Calculated properties

R-Nb<sub>2</sub>O<sub>5</sub> in No. 12 was studied in r²SCAN, where its calculated band gap after filling with lithium equals 0.00 eV.